* CH₃OH* → CH₂OH* + H*, Al/Cu-terminated η2-CuAl(001), axes b < c < a: harmonic transition-state theory on optB88-vdW//rev-vdW-DF2 (remark: the same calculation in rev-vdW-DF2 missed its lab check on barriers) log10 of the forward rate constant in s⁻¹ (200 °C) -2.9, log10 of the forward rate constant in s⁻¹ (300 °C) -0.3, log10 of the forward rate constant in s⁻¹ (400 °C) 1.5, log10 of the backward rate constant in s⁻¹ (300 °C, per site at unit coverages) -1.8, log10 of the reaction probability per collision from the gas (300 °C) -7.9
* single Fe adatom at an A step (with a square microfacet) of Co(0001): transition-state theory on r2SCAN+rVV10 with RPBE's prefactor (remark: this method missed its lab check on barriers; only a scale, as the barrier is under 3 kT) rate per path of hopping along the step's foot (400 °C) 2.1e+11 s⁻¹
* an O vacancy near the interface of SiO2 on the polar faces of Al0.25Ga0.75N, 1.4 Å into the amorphous SiO2 from interface 1, the metal face, (0001), of Al0.25Ga0.75N against SiO2, at a site bonded to 1 Ga + 2 Si: HISS (remark: one site in one model; a metastable level in HSE06; includes a wider rearrangement of the stack; the carrier is trapped on other atoms nearby; not converged with the cell's size; the same calculation in HSE06 missed its lab check) transition level above valence band of Al0.25Ga0.75N (+2/+1) 3.32 eV, transition level above valence band of Al0.25Ga0.75N (+1/0) 3.32 eV
* amorphous In-Ga-O with In:Ga = 1:1, O atom (bonded to 1 In and 3 Ga at 1.97 to 2.28 Å), pristine, quenched model 6: r2SCAN with semicore states (remark: such values missed their lab check; a learned potential made the glass) quadrupole coupling C_Q of ¹⁷O 3.74 MHz
* α-AlF₃(011̄2) with a single AlF₃ ad-unit, reaction Al* + DME(g) → Al(DME)* (DME = 1,2-dimethoxyethane) at the added Al atom (originally bonded to 5 F), surface area of 1.92 nm² per cell: ωB97M-V//r2SCAN+rVV10 (remark: not checked against measurements; a state may be metastable) reaction energy of the ligand's uptake -2.14 eV
* IrO2 (P42/mnm), Rh migration by the vacancy mechanism, on Ir's site, paired with a vacancy of Ir: RPBE on r2SCAN geometries (remark: not checked against measurements) solute-vacancy binding energy (positive if they attract) 0.01 eV
* monoclinic HfO₂, aluminum–tin complex (Al_Hf–Sn_Hf), charge 0, spin 1/2, about C1 symmetry, nucleus: Hf with 7 O at 2.03 to 2.28 Å, 2.28 Å from the atom with the most spin: PBEsol on HSE06 geometries (remark: a lower, rearranged state exists) net spin on the atom (in its Voronoi cell) -0.009 electrons
* CuAu-I ordered InGaAs2 (P-4m2), S on As's site next to interstitial H, In and Ga in alternate (001) planes (the real alloy is mostly random), charge 0, Cs symmetry, local vibrational mode: the highest of 5, mainly a stretch of Ga-H: r2SCAN share of the mode's kinetic energy (on the defect's H) 0.99, angle of the motion from the c axis (for the defect's H) 50 degrees
* reaction Ni(Me-amd)2* → Ni(Me-amd)* + Me-amd* on Ni/Si-terminated NiSi(111) precovered with 2.6 H per nm², 1.54 nm² cell, Me-amd: N,N'-dimethylacetamidinate: harmonic transition-state theory on RPBE//rev-vdW-DF2 (remark: the saddle has no imaginary mode on a rigid slab; may be too fast, as any rise to the separated fragments isn't counted) log10 of the forward rate constant in s⁻¹ (200 °C) 9.5, log10 of the forward rate constant in s⁻¹ (300 °C) 10.1, log10 of the forward rate constant in s⁻¹ (400 °C) 10.5, log10 of the reaction probability per collision from the gas (300 °C, if the layer doesn't block it) 0.0
* β-Si₃N₄(0001) surface with 6.0 OH/nm² and 6.0 NH/nm², ordered monolayer of the aminosilane C11H19NSi (O-H* + R-SiMe2(NMe2) → O-SiMe2R* + HNMe2, R = benzyl), coverage 2 molecules nm⁻², 1 per surface cell: rev-vdW-DF2 (remark: this kind of calculation missed its lab check) monolayer thickness (from the uncoated surface's top atom to the molecules', not counting H) 5.5 Å
* bromine replacing one silicon atom 4.6 Å beneath the C54-phase TiSi₂(131) surface terminated by silicon and titanium, indexed with a < b < c: r2SCAN+rVV10 on rescaled rev-vdW-DF2 geometries (remark: the same calculation in rev-vdW-DF2 missed its lab check on pure metals) substitution energy (Br taken from gaseous HBr minus ½ H2, Si returned to solid Si) 1.88 eV
* 4H-SiC (P63mc), Be on Si's site next to Ti on Si's site, on the hexagonal site of Si and the quasi-cubic site of Si, net spin 1 μB at charge -1 and 0 μB at charge -2: HISS + one-dimensional multiphonon theory with HSE06 coupling (remark: the carrier changes its orbital on the way; such values missed their lab check badly, and real capture can be far faster) direct multiphonon capture cross-section at 300 K (electron capture at charge -1) 2e-22 cm²
* P21/c HfO₂ with 6.25% of the cations replaced by Sc, charge-balanced by O vacancies at 1.56% site concentration, in-plane cell vectors of the polar phase's (111) plane scaled by 0% biaxial strain, own orientation of lowest energy, one special quasi-random Hf₃₀Sc₂O₆₃ cell: PBEsol (remark: not checked against measurements; the monoclinic phase is strongly distorted) energy relative to the polar Pca21 film 32.8 meV per formula unit
* clean c-TaN(100) with a distorted structure, surface Ta atom (bonded to 5 N, and to Cl of the adsorbate; 0.6 Å below the adsorbate-free surface's top heavy atom; one of 3 alike) beside reacted InCl3 (split into Cl2In (on Ta) and Cl (on Ta)), 0.65 nm⁻² coverage: r2SCAN+rVV10 (remark: the thin slab distorts; the surface is metastable, as it has a lower form; other products may be lower) shortest bond length Ta-N 2.17 Å, longest bond length Ta-N 2.30 Å, bond length Ta-Cl (to the adsorbate) 2.46 Å
* clean (110) surface of molybdenum, band of the C-C stretch of CH bonded to two C and Mo (mixed with the C-C stretch of CH bonded to two C and two Mo; bend of CH bonded to two C and two Mo; one mode per cell) at the reacting site after the step RuCp2 → Ru(C5H5)* + C5H5*, in-plane cell area of 1.1 nm²: r2SCAN+rVV10 (remark: not checked against measurements; the product may have lower forms) infrared intensity (per cell, field normal to the surface) 2.5 km/mol
* unfunctionalized TiN(100), ordered monolayer of the thiol C11H25NS (R-SH → RS* + ½ H2, R = 11-aminoundecyl), coverage 3.2 molecules nm⁻², 2 per surface cell: BEEF-vdW on rev-vdW-DF2 geometries (remark: this kind of calculation missed its lab check; such changes were mostly too negative) change in work function on coating 0.01 eV